First-principles data

| Crystal | Space group | System | Method | Result |
|---|---|---|---|---|
| Ge3 Hf8 Ni1 | P422 | applied [100]–[001] shear of +3% | r2SCAN meta-GGA | average nearest-neighbour interatomic distance 2.708 angstrom; d_min(Hf–first shell) 2.729 angstrom; maximum first-shell Hf–neighbour separation r_max 3.557 angstrom |
| TaIr2 | Fd-3m | on the lattice of TaCo2 | r2SCAN meta-GGA | average nearest-neighbour interatomic distance 2.525 angstrom; Ir-site bond length averaged over the 6 nearest neighbours 2.388 angstrom |
| bismuth niobate | Cmc21 | +1.5% biaxial strain in (001), no Poisson relaxation | HSE06 hybrid DFT | average nearest-neighbour interatomic distance 2.003 angstrom; d_min(O–first shell) 1.832 angstrom; maximum first-shell O–neighbour separation r_max 2.329 angstrom |
| Al3 Fe5 | Cmmm | +1.5% strain along the [001] axis, no transverse cell relaxation | DFT (PBEsol) | average nearest-neighbour interatomic distance 2.427 angstrom; d_min(Fe–first shell) 2.419 angstrom; maximum first-shell Fe–neighbour separation r_max 2.926 angstrom |
| Bi2 Cu2 In3 | C2/m | in the unit cell of Cu2In3Sn2 | r2SCAN meta-GGA | average nearest-neighbour interatomic distance 2.739 angstrom; Bi-site bond length averaged over the 10 nearest neighbours 3.179 angstrom |
| hafnium disilicide | P6222 | in the unit cell of TiSi2 | r2SCAN meta-GGA | average nearest-neighbour interatomic distance 2.560 angstrom; Hf-site bond length averaged over the 10 nearest neighbours 2.666 angstrom |
| Cu2 In3 Ti3 | P-62m | +1.6% biaxial strain in (0001), no Poisson relaxation | DFT (PBEsol) | average nearest-neighbour interatomic distance 2.722 angstrom; d_min(Ti–first shell) 2.675 angstrom; maximum first-shell Ti–neighbour separation r_max 3.059 angstrom |
| Al3 Nb1 Ru2 | P4/mmm | applied [001]–[100] shear of +2.25% | r2SCAN meta-GGA | average nearest-neighbour interatomic distance 2.576 angstrom; d_min(Al–first shell) 2.507 angstrom; maximum first-shell Al–neighbour separation r_max 2.983 angstrom |
| kyanite (Al2SiO5) | - | +2% biaxial strain in (001), no Poisson relaxation | r2SCAN meta-GGA | average nearest-neighbour interatomic distance 1.725 angstrom |
| AgInSe2 | R-3m | on the lattice of AgBiSe2 | r2SCAN meta-GGA | average nearest-neighbour interatomic distance 2.893 angstrom; In-site bond length averaged over the 6 nearest neighbours 2.866 angstrom |
| C5H5NTe3 | P-1 | +2.4% biaxial strain in (001), no Poisson relaxation | r²SCAN+D3(BJ) | average nearest-neighbour interatomic distance 1.395 angstrom; d_min(C–first shell) 1.087 angstrom; maximum first-shell C–neighbour separation r_max 1.487 angstrom |
| Al1 Nb1 Ru2 | P4/mmm | -1.5% biaxial strain in (100), no Poisson relaxation | r2SCAN meta-GGA | average nearest-neighbour interatomic distance 2.629 angstrom; d_min(Al–first shell) 2.618 angstrom; maximum first-shell Al–neighbour separation r_max 2.618 angstrom |
| Au2 Cl1 F3 | C2 | applied [001]–[010] shear of +5.4% | r²SCAN+D3(BJ) | average nearest-neighbour interatomic distance 2.096 angstrom; d_min(F–first shell) 1.999 angstrom; maximum first-shell F–neighbour separation r_max 2.232 angstrom |
| Ba1 Ir1 Mg1 Sr1 | R3m | +2.4% biaxial strain in (0001), no Poisson relaxation | r2SCAN meta-GGA | average nearest-neighbour interatomic distance 3.022 angstrom; d_min(Ba–first shell) 3.406 angstrom; maximum first-shell Ba–neighbour separation r_max 3.427 angstrom |
| germanium diselenide | I-42d | in the unit cell of GeS2 | DFT (PBEsol) | average nearest-neighbour interatomic distance 2.352 angstrom; Se-site bond length averaged over the 2 nearest neighbours 2.352 angstrom |
| Pt1 V1 | P4/nmm | in the unit cell of VNi | r2SCAN meta-GGA | average nearest-neighbour interatomic distance 2.430 angstrom; Pt-site bond length averaged over the 14 nearest neighbours 2.678 angstrom |
| Ag2 Al1 Ca1 Se4 | I222 | in the unit cell of BaAg2AlSe4 | DFT (PBEsol) | average nearest-neighbour interatomic distance 2.563 angstrom; Ca-site bond length averaged over the 8 nearest neighbours 3.303 angstrom |
| TaAg3 | I4/mmm | on the lattice of TaPd3 | r2SCAN meta-GGA | average nearest-neighbour interatomic distance 2.754 angstrom; Ag-site bond length averaged over the 12 nearest neighbours 2.780 angstrom |
| As2 Bi1 Te3 | P-3m1 | applied [1-100]–[0001] shear of +3.6% | r²SCAN+D3(BJ) | average nearest-neighbour interatomic distance 2.893 angstrom; d_min(Te–first shell) 2.832 angstrom; maximum first-shell Te–neighbour separation r_max 3.237 angstrom |
| Al6 Co3 Ni1 | Amm2 | in the unit cell of Ru3NiAl6 | DFT (PBEsol) | average nearest-neighbour interatomic distance 2.503 angstrom; Co-site bond length averaged over the 14 nearest neighbours 2.746 angstrom |
| Mo1 Nb1 Ta4 | C2/m | in the unit cell of NbW4Mo | r2SCAN meta-GGA | average nearest-neighbour interatomic distance 2.716 angstrom; Ta-site bond length averaged over the 8 nearest neighbours 2.768 angstrom |
| Nb1 O3 Sr1 | Pm-3m | in the unit cell of SrRuO3 | r2SCAN meta-GGA | average nearest-neighbour interatomic distance 2.137 angstrom; Nb-site bond length averaged over the 6 nearest neighbours 1.973 angstrom |
| WSSe | P-6m2 | +1% biaxial strain in the (0001) plane, other dimensions held | r²SCAN+D3(BJ) | average nearest-neighbour interatomic distance 2.476 angstrom; d_min(W–first shell) 2.428 angstrom; maximum first-shell W–neighbour separation r_max 2.524 angstrom |
| Cu2 Ge1 S1 Te2 | Imm2 | applied [100]–[010] shear of +2.25% | r2SCAN meta-GGA | average nearest-neighbour interatomic distance 2.386 angstrom; d_min(Te–first shell) 2.547 angstrom; maximum first-shell Te–neighbour separation r_max 2.618 angstrom |